transition-state theory on rev-vdW-DF2//r2SCAN+rVV10 gives the ligand transfer F* + SiCl2(CH3)2 → Cl* + SiFCl(CH3)2, which hands Cl to a top Hf atom (originally bonded to 5 F and 1 O) on amorphous HfO2 surface with an F coverage of 6.7 nm⁻² (1.19 nm² cell) (remark: r2SCAN+rVV10 missed its lab check on barriers; a higher saddle may lie on the way; one patch of a glass that a learned potential made; the barrier may be largely the molecule's release from another site; the surface is metastable, as it has a lower form) a log10 of the rate of crossing the barrier in s⁻¹ (from the gas at 1 Torr, per free site, 150 °C) of -4.1, a log10 of the rate of crossing the barrier in s⁻¹ (from the gas at 1 Torr, per free site, 250 °C) of -3.3, a log10 of the rate of crossing the barrier in s⁻¹ (from the gas at 1 Torr, per free site, 350 °C) of -2.8, a log10 of the rate constant of crossing the barrier in s⁻¹ (from the adsorbed state, 150 °C) of -1.4, a log10 of the rate constant of crossing the barrier in s⁻¹ (from the adsorbed state, 250 °C) of 1.0 and a log10 of the rate constant of crossing the barrier in s⁻¹ (from the adsorbed state, 350 °C) of 2.7.
transition-state theory on ωB97M-V//r2SCAN+rVV10 gives the reaction PH3(g) + H* → PH2* + H2(g) (exchange with a surface group; the two bonds swap partners) at a surface Si atom on H-terminated Si(001)-(2×1) under −3.0% in-plane strain (2.22 nm² cell) (remark: not checked against measurements) a log10 of the rate of crossing the barrier in s⁻¹ (from the gas at 1 Torr, per free site, 400 °C) of -14.5, a log10 of the rate of crossing the barrier in s⁻¹ (from the gas at 1 Torr, per free site, 600 °C) of -10.4, a log10 of the rate of crossing the barrier in s⁻¹ (from the gas at 1 Torr, per free site, 800 °C) of -7.9, a log10 of the rate of crossing the barrier in s⁻¹ (from the gas at 1 Torr, per free site, 1000 °C) of -6.1 and a log10 of the rate constant of crossing the barrier in s⁻¹ (from the adsorbed state, 400 °C) of -6.6.
transition-state theory on RPBE//r2SCAN+rVV10 gives the ligand transfer F* + BBr3 → Br* + BFBr2, which hands Br to the added Al atom (originally bonded to 5 F) on α-AlF3(01-12) with an added AlF3 monomer (1.92 nm² cell) (remark: r2SCAN+rVV10 missed its lab check on barriers; the barrier may be largely the molecule's release from another site) a log10 of the rate of crossing the barrier in s⁻¹ (from the gas at 1 Torr, per free site, 150 °C) of -10.1, a log10 of the rate of crossing the barrier in s⁻¹ (from the gas at 1 Torr, per free site, 250 °C) of -8.1 and a log10 of the rate of crossing the barrier in s⁻¹ (from the gas at 1 Torr, per free site, 350 °C) of -6.7.
transition-state theory on HSE06-D3(BJ)//r2SCAN+rVV10 gives the ligand transfer F* + GeCl4 → Cl* + GeFCl3, which hands Cl to a top Zn atom (originally bonded to 4 F and 1 O) on fluorinated hexagonal wurtzite (P6_3mc) ZnO(10-10) with 11.9 F/nm² (1.34 nm² cell) (remark: r2SCAN+rVV10 missed its lab check on barriers; the surface is metastable, as it has a lower form) a log10 of the rate of crossing the barrier in s⁻¹ (from the gas at 1 Torr, per free site, 150 °C) of 0.2, a log10 of the rate of crossing the barrier in s⁻¹ (from the gas at 1 Torr, per free site, 250 °C) of 0.4, a log10 of the rate of crossing the barrier in s⁻¹ (from the gas at 1 Torr, per free site, 350 °C) of 0.5, a log10 of the rate constant of crossing the barrier in s⁻¹ (from the adsorbed state, 150 °C) of 5.1, a log10 of the rate constant of crossing the barrier in s⁻¹ (from the adsorbed state, 250 °C) of 6.4 and a log10 of the rate constant of crossing the barrier in s⁻¹ (from the adsorbed state, 350 °C) of 7.3.
transition-state theory on rev-vdW-DF2//r2SCAN+rVV10 gives the reaction GeCl4(g) → GeCl3* + Cl* (dissociative adsorption) at neighbouring atoms of two dimers in one row (bare Ge and bare Ge) on otherwise H-terminated Si(001)-(2×1) (2.36 nm² cell) (remark: r2SCAN+rVV10 missed its lab check on barriers; a lower path may exist; its electronic state is in doubt) a log10 of the rate of crossing the barrier in s⁻¹ (from the gas at 1 Torr, per free site, 400 °C) of 3.5, a log10 of the rate of crossing the barrier in s⁻¹ (from the gas at 1 Torr, per free site, 600 °C) of 3.2, a log10 of the rate of crossing the barrier in s⁻¹ (from the gas at 1 Torr, per free site, 800 °C) of 3.0, a log10 of the rate of crossing the barrier in s⁻¹ (from the gas at 1 Torr, per free site, 1000 °C) of 3.0, a log10 of the rate constant of crossing the barrier in s⁻¹ (from the adsorbed state, 400 °C) of 12.0 and a log10 of the rate constant of crossing the barrier in s⁻¹ (from the adsorbed state, 600 °C) of 12.1.
transition-state theory on r2SCAN+rVV10 gives the reaction SiHCl3(g) → SiHCl2* + Cl* (dissociative adsorption) at the two atoms of one dimer (bare Si and bare Si) on Si(001) 2×1 surface, H-terminated away from the reaction site, with one Sb atom immediately beneath the site (2.36 nm² cell) (remark: this method missed its lab check on barriers; a lower path may exist) a log10 of the rate of crossing the barrier in s⁻¹ (from the gas at 1 Torr, per free site, 400 °C) of 1.2, a log10 of the rate of crossing the barrier in s⁻¹ (from the gas at 1 Torr, per free site, 600 °C) of 1.3, a log10 of the rate of crossing the barrier in s⁻¹ (from the gas at 1 Torr, per free site, 800 °C) of 1.5, a log10 of the rate of crossing the barrier in s⁻¹ (from the gas at 1 Torr, per free site, 1000 °C) of 1.6, a log10 of the rate constant of crossing the barrier in s⁻¹ (from the adsorbed state, 400 °C) of 9.7 and a log10 of the rate constant of crossing the barrier in s⁻¹ (from the adsorbed state, 600 °C) of 10.3.
transition-state theory on rev-vdW-DF2//r2SCAN+rVV10 gives the etch step (*O)3SiF + HCOOH(g) → (*O)2SiF(OCHO) + *OH (HCOOH breaking the Si-O back bond) on α-cristobalite SiO2(101) with 4.9 single silanols per nm² (1.63 nm² cell) (remark: r2SCAN+rVV10 missed its lab check on barriers) a log10 of the rate of crossing the barrier in s⁻¹ (from the gas at 1 Torr, per free site, 25 °C) of -13.0, a log10 of the rate of crossing the barrier in s⁻¹ (from the gas at 1 Torr, per free site, 250 °C) of -6.9, a log10 of the rate of crossing the barrier in s⁻¹ (from the gas at 1 Torr, per free site, 600 °C) of -3.4, a log10 of the rate constant of crossing the barrier in s⁻¹ (from the adsorbed state, 25 °C) of -11.5, a log10 of the rate constant of crossing the barrier in s⁻¹ (from the adsorbed state, 250 °C) of -1.3 and a log10 of the rate constant of crossing the barrier in s⁻¹ (from the adsorbed state, 600 °C) of 4.2.
transition-state theory on r2SCAN+rVV10 gives the reaction C3H8(g) → CH(CH3)2* + H* (dissociative adsorption; CH(CH3)2 goes to the Ga rest atom and H to the Ga adatom) at an adatom and the nearest rest atom (bare Ga and bare Ga) on clean GaN(0001)-(2×2) surface with Ga adatoms (1.05 nm² cell) (remark: this method missed its lab check on barriers) a log10 of the rate of crossing the barrier in s⁻¹ (from the gas at 1 Torr, per free site, 700 °C) of -3.4, a log10 of the rate of crossing the barrier in s⁻¹ (from the gas at 1 Torr, per free site, 900 °C) of -2.4, a log10 of the rate of crossing the barrier in s⁻¹ (from the gas at 1 Torr, per free site, 1100 °C) of -1.6, a log10 of the rate constant of crossing the barrier in s⁻¹ (from the adsorbed state, 700 °C) of 5.5 and a log10 of the rate constant of crossing the barrier in s⁻¹ (from the adsorbed state, 900 °C) of 6.7.
transition-state theory on rev-vdW-DF2//r2SCAN+rVV10 gives the reaction SiH3CH3(g) → SiH2CH3* + H* (dissociative adsorption) at the two atoms of one dimer (bare Si and bare Si) on clean Si(001)-(2×1) with a single subsurface P dopant atom just under the site (2.36 nm² cell) (remark: r2SCAN+rVV10 missed its lab check on barriers) a log10 of the rate of crossing the barrier in s⁻¹ (from the gas at 1 Torr, per free site, 400 °C) of 2.0, a log10 of the rate of crossing the barrier in s⁻¹ (from the gas at 1 Torr, per free site, 600 °C) of 2.0, a log10 of the rate of crossing the barrier in s⁻¹ (from the gas at 1 Torr, per free site, 800 °C) of 2.0, a log10 of the rate of crossing the barrier in s⁻¹ (from the gas at 1 Torr, per free site, 1000 °C) of 2.0, a log10 of the rate constant of crossing the barrier in s⁻¹ (from the adsorbed state, 400 °C) of 9.7 and a log10 of the rate constant of crossing the barrier in s⁻¹ (from the adsorbed state, 600 °C) of 10.2.
transition-state theory on rev-vdW-DF2//r2SCAN+rVV10 predicts that the ligand transfer F* + AlCl(CH3)2 → CH3* + AlFCl(CH3), which hands CH3 to a top Zr atom (originally bonded to 5 F and 3 O) on fluorinated (-111)-oriented slab of monoclinic ZrO2 with 18.0 × 10¹⁴ fluorine atoms per cm² (1.33 nm² cell) (remark: r2SCAN+rVV10 missed its lab check on barriers; a higher saddle may lie on the way; a lower path may exist; the barrier may be largely the molecule's release from another site; the products lie above the transition state; the starting site has a lower form; the surface is metastable, as it has a lower form) has a log10 of the rate of crossing the barrier in s⁻¹ (from the gas at 1 Torr, per free site, 250 °C) of -2.8, a log10 of the rate of crossing the barrier in s⁻¹ (from the gas at 1 Torr, per free site, 350 °C) of -2.5, a log10 of the rate constant of crossing the barrier in s⁻¹ (from the adsorbed state, 150 °C) of -3.3, a log10 of the rate constant of crossing the barrier in s⁻¹ (from the adsorbed state, 250 °C) of -0.4 and a log10 of the rate constant of crossing the barrier in s⁻¹ (from the adsorbed state, 350 °C) of 1.6.
transition-state theory on HSE06-D3(BJ)//r2SCAN+rVV10 with a ωB97M-V cluster correction gives the etch step (*Ge)2(*GeCl)GeCl + HCl(g) → (*Ge)2GeCl2 + *GeHCl (HCl breaking the Ge-Ge dimer bond) on (2×1) Ge(100) with Cl on every dimer atom, one each (1.28 nm² cell) (remark: r2SCAN+rVV10 missed its lab check on barriers) a log10 of the rate of crossing the barrier in s⁻¹ (from the gas at 1 Torr, per free site, 25 °C) of -23.8, a log10 of the rate of crossing the barrier in s⁻¹ (from the gas at 1 Torr, per free site, 250 °C) of -12.3, a log10 of the rate of crossing the barrier in s⁻¹ (from the gas at 1 Torr, per free site, 600 °C) of -6.1 and a log10 of the rate constant of crossing the barrier in s⁻¹ (from the adsorbed state, 25 °C) of -17.1.
transition-state theory on ωB97M-V//r2SCAN+rVV10 predicts that the etch step (*N)2(*NH)Si(NH2) + HF(g) → (*N)2(*NH)SiF + NH3(g) (HF replacing NH2) on beta-Si3N4 (0001) surface bearing 6.0 NH2 and 6.0 NH per nm² (1.50 nm² cell) (remark: r2SCAN+rVV10 missed its lab check on barriers) has a log10 of the rate of crossing the barrier in s⁻¹ (from the gas at 1 Torr, per free site, 250 °C) of -1.1, a log10 of the rate of crossing the barrier in s⁻¹ (from the gas at 1 Torr, per free site, 600 °C) of 0.3, a log10 of the rate constant of crossing the barrier in s⁻¹ (from the adsorbed state, 25 °C) of -4.4, a log10 of the rate constant of crossing the barrier in s⁻¹ (from the adsorbed state, 250 °C) of 2.8 and a log10 of the rate constant of crossing the barrier in s⁻¹ (from the adsorbed state, 600 °C) of 6.7.
transition-state theory on rev-vdW-DF2//r2SCAN+rVV10 predicts that the etch step CH3F(g) → CH3 (on 1 O) + F (on 2 In) (CH3F breaking its C-F bond) on bare C-type (bixbyite) In2O3(111) (1.78 nm² cell) (remark: not checked against measurements) has a log10 of the rate of crossing the barrier in s⁻¹ (from the gas at 1 Torr, per free site, 25 °C) of -14.1, a log10 of the rate of crossing the barrier in s⁻¹ (from the gas at 1 Torr, per free site, 250 °C) of -6.6, a log10 of the rate of crossing the barrier in s⁻¹ (from the gas at 1 Torr, per free site, 600 °C) of -2.4, a log10 of the rate constant of crossing the barrier in s⁻¹ (from the adsorbed state, 25 °C) of -12.9, a log10 of the rate constant of crossing the barrier in s⁻¹ (from the adsorbed state, 250 °C) of -1.9 and a log10 of the rate constant of crossing the barrier in s⁻¹ (from the adsorbed state, 600 °C) of 4.1.
transition-state theory on RPBE//r2SCAN+rVV10 gives the reaction SiH4(g) → SiH3* + H* (dissociative adsorption; SiH3 goes to the Ge atom and H to the Ga atom) at the two atoms of one dimer (bare Ge and bare Ga) on clean Ge(001)-(2×1) (2.56 nm² cell) (remark: r2SCAN+rVV10 missed its lab check on barriers) a log10 of the rate of crossing the barrier in s⁻¹ (from the gas at 1 Torr, per free site, 300 °C) of -5.0, a log10 of the rate of crossing the barrier in s⁻¹ (from the gas at 1 Torr, per free site, 400 °C) of -3.8 and a log10 of the rate of crossing the barrier in s⁻¹ (from the gas at 1 Torr, per free site, 500 °C) of -2.9.
transition-state theory on HSE06-D3(BJ)//r2SCAN+rVV10 predicts that the etch step CCl4(g) → CCl3 (on 1 Ga and 1 O) + Cl (on 2 Zn) (CCl4 breaking its C-Cl bond) on amorphous InGaZnO4 with an unpassivated surface (1.16 nm² cell) (remark: not checked against measurements; one patch of a glass that a learned potential made; the saddle may be that of another motion) has a log10 of the rate of crossing the barrier in s⁻¹ (from the gas at 1 Torr, per free site, 600 °C) of 3.7, a log10 of the rate constant of crossing the barrier in s⁻¹ (from the adsorbed state, 25 °C) of 2.3, a log10 of the rate constant of crossing the barrier in s⁻¹ (from the adsorbed state, 250 °C) of 6.9 and a log10 of the rate constant of crossing the barrier in s⁻¹ (from the adsorbed state, 600 °C) of 9.3.
transition-state theory on rev-vdW-DF2//r2SCAN+rVV10 predicts that the etch step CH3Cl(g) → CH3 (on 1 Ir) + Cl (on 1 Ir) (CH3Cl breaking its C-Cl bond) on bare IrO2(110) (1.20 nm² cell) (remark: not checked against measurements; its electronic state is in doubt) has a log10 of the rate of crossing the barrier in s⁻¹ (from the gas at 1 Torr, per free site, 600 °C) of 4.2, a log10 of the rate constant of crossing the barrier in s⁻¹ (from the adsorbed state, 25 °C) of -1.6, a log10 of the rate constant of crossing the barrier in s⁻¹ (from the adsorbed state, 250 °C) of 4.2 and a log10 of the rate constant of crossing the barrier in s⁻¹ (from the adsorbed state, 600 °C) of 7.3.
transition-state theory on r2SCAN+rVV10 predicts that the etch step *Al + *NH2 + HI(g) → *Al-I + NH3(g) (HI turning NH2 into NH3) on AlN(0001) (top-layer Al sites: 75% Al-NH2, 25% Al-NH3) (1.00 nm² cell) (remark: not checked against measurements; a higher saddle may lie on the way; the polar slab has an unscreened field; the products lie above the transition state; the saddle covers only a later part of the step; the saddle may be that of another motion) has a log10 of the rate of crossing the barrier in s⁻¹ (from the gas at 1 Torr, per free site, 25 °C) of -0.5, a log10 of the rate of crossing the barrier in s⁻¹ (from the gas at 1 Torr, per free site, 250 °C) of 0.6, a log10 of the rate of crossing the barrier in s⁻¹ (from the gas at 1 Torr, per free site, 600 °C) of 1.2, a log10 of the rate constant of crossing the barrier in s⁻¹ (from the start of the path, 25 °C) of 6.7 and a log10 of the rate constant of crossing the barrier in s⁻¹ (from the start of the path, 250 °C) of 9.4.
transition-state theory on ωB97M-V//r2SCAN+rVV10 gives the etch step *TiF + HF(g) → *TiF-F + H (on 1 O) (HF splitting its H-F bond; once the site has reacted with 1 HF) on clean (101) surface of anatase TiO2 (1.16 nm² cell) (remark: not checked against measurements) a log10 of the rate of crossing the barrier in s⁻¹ (from the gas at 1 Torr, per free site, 250 °C) of -2.1, a log10 of the rate of crossing the barrier in s⁻¹ (from the gas at 1 Torr, per free site, 600 °C) of -0.3, a log10 of the rate constant of crossing the barrier in s⁻¹ (from the adsorbed state, 25 °C) of -6.9, a log10 of the rate constant of crossing the barrier in s⁻¹ (from the adsorbed state, 250 °C) of 1.7 and a log10 of the rate constant of crossing the barrier in s⁻¹ (from the adsorbed state, 600 °C) of 6.3.
transition-state theory on HSE06-D3(BJ)//r2SCAN+rVV10 gives the reaction SiH2Cl2(g) → SiHCl2* + H* (dissociative adsorption; SiHCl2 goes to the C atom and H to the Si atom) at an atom of a step's edge and the lower terrace's nearest (bare C and bare Si) on H-covered 4H-SiC(0001) with bilayer steps, apart from the reacting sites (2.62 nm² cell) (remark: r2SCAN+rVV10 missed its lab check on barriers; a barrierless path may exist; a lower path may exist) a log10 of the rate of crossing the barrier in s⁻¹ (from the gas at 1 Torr, per free site, 1100 °C) of 3.5, a log10 of the rate of crossing the barrier in s⁻¹ (from the gas at 1 Torr, per free site, 1350 °C) of 3.2 and a log10 of the rate of crossing the barrier in s⁻¹ (from the gas at 1 Torr, per free site, 1600 °C) of 3.1.